{"formula": "Nb3V2Tl", "sg": "Cmmm", "xc": "r2SCAN", "volume [Å³/atom]": 17.2}
{"formula": "Ba2GeSe4", "sg": "P21/m", "case": "Pb substituting for Ge, 1 in 4", "xc": "BLYP", "theoretical largest spacing between adjacent energy levels near the Fermi level [eV]": 1.001, "theoretical HOMO-LUMO gap [eV]": 1.001}
{"formula": "TiSnS3Se", "case": "neutral selenium vacancy (V_Se) (next to 2 Sn and 1 Ti) in a sheet, periodic cell with 36 atoms", "xc": "PBEsol", "remark": "doubtful: the moment doesn't fit the electron count, so bands are partly filled on this k-mesh", "total magnetization of the cell [Bohr magnetons]": 1.003, "largest on-site spin moment [Bohr magnetons]": 0.224}
{"formula": "magnesium orthosilicate", "sg": "I-42d", "xc": "HISS", "theoretical largest spacing between adjacent energy levels near the Fermi level [eV]": 7.303, "theoretical HOMO-LUMO gap [eV]": 7.303, "experiment": "Mg2SiO4 (forsterite, Pnma): band gap = 8.7 eV (300 K, normal-incidence specular reflectance)"}
{"formula": "trichromium silicide", "sg": "Pm-3n", "case": "platinum-for-silicon substitution (Pt_Si), 1 in every 8 substituted", "xc": "rev-vdW-DF2", "remark": "doubtful: it includes the strain energy of another functional's geometry", "substitutional energy [eV]": 1.26}
{"formula": "TaNb2Ge2", "sg": "P4/mbm", "case": "(100) slab, 3.4 Å thin film", "xc": "r2SCAN", "avg. NN distance rNN [Å]": 2.707, "film thickness (nucleus to nucleus) [Å]": 2.275, "shortest interatomic distance [Å]": 2.680}
{"formula": "Ti2Ni2Zn3", "sg": "R-3m", "case": "(10-11) slab, 10.7 Å thin film", "xc": "r²SCAN+rVV10", "DOS within ~0.2 eV of EF [states/eV per atom]": 0.571}
{"formula": "beta-potassium tetrahydroborate", "case": "(100) slab, 4.6 Å thin film", "xc": "LAK", "remark": "doubtful: it includes the strain energy of another functional's geometry", "E_surf [J/m2]": 0.26}
{"formula": "YNiP2", "sg": "I-4m2", "case": "(100) slab, 7.5 Å thin film", "xc": "PBEsol", "E_surf [J/m2]": 1.79}
{"formula": "TiCu3", "sg": "Pmmn", "case": "(100) surface, 6.4 Å film", "xc": "r2SCAN", "avg. NN distance rNN [Å]": 2.531, "film thickness (nucleus to nucleus) [Å]": 4.259, "shortest interatomic distance [Å]": 2.518}
{"formula": "barium metavanadate", "sg": "C2/m", "case": "(010) slab, 7.5 Å thin film", "xc": "MS0", "remark": "doubtful: it includes the strain energy of another functional's geometry", "E_surf [J/m2]": 0.28}
{"formula": "BeHfSi", "sg": "P63/mmc", "case": "(11-20) surface, 7.4 Å film", "xc": "r2SCAN", "avg. NN distance rNN [Å]": 2.340, "film thickness (nucleus to nucleus) [Å]": 5.781, "shortest interatomic distance [Å]": 2.126}
{"formula": "SrLu2F8", "sg": "C2/m", "xc": "PBEsol", "enthalpy of formation [eV atom⁻¹]": -4.03}
{"formula": "HfTiFeIr", "sg": "F-43m", "xc": "PBEsol", "compression modulus [GPa]": 204}
{"formula": "MgLa3AlS7", "sg": "P63", "case": "chlorine-for-sulfur substitution (Cl_S) (site 3 of 3), 1 in every 14 substituted", "xc": "HSE06", "remark": "doubtful: it includes the strain energy of another functional's geometry", "substitutional energy [eV]": 1.12}
{"formula": "In6P5Sb", "sg": "P3m1", "case": "neutral phosphorus vacancy (V_P) (site 5 of 5), vs. pure elements, 36 atoms/cell", "xc": "SCAN+rVV10", "remark": "doubtful: it includes the strain energy of another functional's geometry", "defect formation enthalpy ΔHf [eV]": 1.83}
{"formula": "SrAg2SbAs", "sg": "P4/nmm", "case": "(100) slab, 11.5 Å thin film", "xc": "r²SCAN+SOC", "theoretical energy gap [eV]": 0.00}
{"formula": "Hf10Ga6C", "sg": "P-31m", "case": "neutral Ga interstitial, 34-atom cell", "xc": "r2SCAN", "maximum change in position of a host atom [Å]": 2.800}
{"formula": "Ba2ThAg2Se5", "sg": "C2/m", "case": "(100) surface, 19.0 Å film", "xc": "PET-MAD-S 1.6 (machine-learned potential)", "E_surf [J/m2]": 0.51}
{"formula": "Bi2Si3O9", "sg": "P63/m", "case": "Ir substituting for Si, 1 in 6", "xc": "HSE06", "remark": "doubtful: the cells may differ in a second way, such as a distortion that only some of them made, so their differences needn't come from the stated change", "average nearest-neighbor distance at the 4-coordinate dopant site [Å]": 1.924}
{"formula": "BeAg2SiTeSe3", "sg": "P1", "xc": "HSE06", "enthalpy of formation [eV atom⁻¹]": -0.45}
{"formula": "Li2InGaSe4", "sg": "I-4", "case": "lead-for-gallium substitution (Pb_Ga), 1 in every 5 substituted", "xc": "vdW-DF-cx", "total magnetization of the cell [Bohr magnetons]": 1, "largest on-site spin moment [Bohr magnetons]": 0.182}
{"formula": "Ta2NbB6", "sg": "P-31m", "xc": "r²SCAN+SOC", "DOS within ~0.4 eV of EF [states/eV per atom]": 0.310}
{"formula": "Sc2PdGa3", "sg": "P63/mmc", "case": "(10-10) surface, 9.1 Å film", "xc": "SOGGA", "remark": "doubtful: it includes the strain energy of another functional's geometry", "E_surf [J/m2]": 1.43}
{"formula": "TaTi2SnSe8", "sg": "P3m1", "xc": "HSE06+D3(BJ)", "DOS within ~0.4 eV of EF [states/eV per atom]": 0.240}
{"formula": "LaPt6Ge3Si", "sg": "P-6m2", "case": "gold-for-platinum substitution (Au_Pt) (11-fold site), 1 in every 18 substituted", "xc": "BEEF-vdW", "DOS within ~0.4 eV of EF [states/eV per atom]": 0.449}
{"formula": "Ti2Ta2C3", "sg": "C2/m", "case": "(001) slab, 5.2 Å thin film", "xc": "HSE06", "DOS within ~0.2 eV of EF [states/eV per atom]": 0.407}
{"formula": "HgZn5SeTe5", "sg": "Cm", "case": "neutral tellurium vacancy (V_Te) (site 2 of 5), periodic cell with 36 atoms", "xc": "HISS", "theoretical largest spacing between adjacent energy levels near the Fermi level [eV]": 1.722, "theoretical HOMO-LUMO gap [eV]": 1.722}
{"formula": "Pb8Mg2Te5SSe4", "sg": "Amm2", "xc": "GW (G0W0@r²SCAN)", "theoretical energy gap [eV]": 0.77}
{"formula": "FeCoPt4Ni4", "sg": "P4mm", "xc": "PBEsol", "DOS within ~0.2 eV of EF [states/eV per atom]": 1.230, "spin polarization around the Fermi energy [%]": -48.59, "Voigt–Reuss–Hill shear modulus [GPa]": 105.4, "E_VRH [GPa]": 276.8, "second-order elastic constant C11 [GPa]": 425.2, "second-order elastic constant C12 [GPa]": 137.0}
{"formula": "RhCo", "sg": "P4/mmm", "case": "(101) slab, 10.5 Å thin film", "xc": "PBEsol+SOC", "DOS within ~0.2 eV of EF [states/eV per atom]": 1.638, "largest on-site spin moment [Bohr magnetons]": 1.909, "largest absolute orbital contribution to an atom's magnetic moment [Bohr magnetons]": 0.114}
{"formula": "Zn4SiGe3O12", "sg": "R3", "xc": "PBEsol", "electron band mass [m_0]": 0.25}